Calculated properties

C14H8Cu2N6O (C2/c) by r²SCAN+rVV10 -> energy spacing of the two uppermost valence bands 0.00 eV
tetragonal In2Se3 (I4_1/amd) by r²SCAN+rVV10 -> energy spacing of the two uppermost valence bands 0.05 eV
YInV2O8 (I-4m2) by r²SCAN -> energy spacing of the two uppermost valence bands 0.15 eV
monoclinic Al2MgO4 (Cm) by r²SCAN -> energy spacing of the two uppermost valence bands 0.01 eV
orthorhombic PaPtRbTe3 (Cmcm) by r²SCAN+rVV10 -> energy spacing of the two uppermost valence bands 0.08 eV
CsZn2TlSb2 (P-3m1) by r²SCAN+rVV10 -> energy spacing of the two uppermost valence bands 0.07 eV
baryte (BaSO4) by r²SCAN -> energy spacing of the two uppermost valence bands 0.00 eV
cubic SnCdCs2Cl6 (Fm-3m) by r²SCAN+rVV10 -> energy spacing of the two uppermost valence bands 1.90 eV
cubic Sn2Ca6NH (Fm-3m) by r²SCAN -> energy spacing of the two uppermost valence bands 0.00 eV
AgRhSnS4 (Imma) by r²SCAN -> energy spacing of the two uppermost valence bands 0.16 eV
monoclinic SnSrGe2S6 (C2/c) by r²SCAN+rVV10 -> energy spacing of the two uppermost valence bands 0.14 eV
triclinic C7H17Cl3NOTa (P-1) by r²SCAN+rVV10 -> energy spacing of the two uppermost valence bands 0.06 eV
BaPb2Br6 (P-31m) by r²SCAN+rVV10 -> energy spacing of the two uppermost valence bands 0.19 eV
hexagonal RaAlBO3F2 (P6_3/m) by r²SCAN -> energy spacing of the two uppermost valence bands 0.00 eV
monoclinic YDyRb2S4 (P2/m) by r²SCAN+rVV10 -> energy spacing of the two uppermost valence bands 0.00 eV
orthorhombic Y2CaH8 (Immm) by r²SCAN -> energy spacing of the two uppermost valence bands 1.75 eV
SrTa2V2O11 (Cm) by r²SCAN -> energy spacing of the two uppermost valence bands 0.07 eV
orthorhombic ErBaCsO3 (Cmcm) by r²SCAN -> energy spacing of the two uppermost valence bands 0.00 eV
triclinic C15H17Cl2NO2 (P-1) by r²SCAN+rVV10 -> energy spacing of the two uppermost valence bands 0.08 eV
orthorhombic Li2OHAt (Pnma) by r²SCAN -> energy spacing of the two uppermost valence bands 0.00 eV
monoclinic ScSrBS4 (P2_1/m) by r²SCAN -> energy spacing of the two uppermost valence bands 0.67 eV
SrMgBe2H8 (P-3) by r²SCAN -> energy spacing of the two uppermost valence bands 0.35 eV
tetragonal PaYN2Te (I4mm) by r²SCAN -> energy spacing of the two uppermost valence bands 0.00 eV
orthorhombic LaBaLiS3 (Pnma) by r²SCAN+rVV10 -> energy spacing of the two uppermost valence bands 0.00 eV
monoclinic In2Tl3KBr6 (C2/m) by r²SCAN+rVV10 -> energy spacing of the two uppermost valence bands 0.27 eV
Cs2RbTlI4 (P2/m) by r²SCAN+rVV10 -> energy spacing of the two uppermost valence bands 0.43 eV
K3Nd(C2O4)3·3H2O (P-1) by r²SCAN+rVV10 -> energy spacing of the two uppermost valence bands 0.00 eV
monoclinic La2GeS5 (P2_1/c) by r²SCAN -> energy spacing of the two uppermost valence bands 0.08 eV
cubic LaKFr2Br6 (Fm-3m) by r²SCAN+rVV10 -> energy spacing of the two uppermost valence bands 0.00 eV
orthorhombic KGe3AsP2 (Pmc2_1) by r²SCAN+rVV10 -> energy spacing of the two uppermost valence bands 0.00 eV
orthorhombic LuBaLiO3 (Cmcm) by r²SCAN -> energy spacing of the two uppermost valence bands 0.00 eV
Pm6WO12 (R-3) by r²SCAN -> energy spacing of the two uppermost valence bands 0.00 eV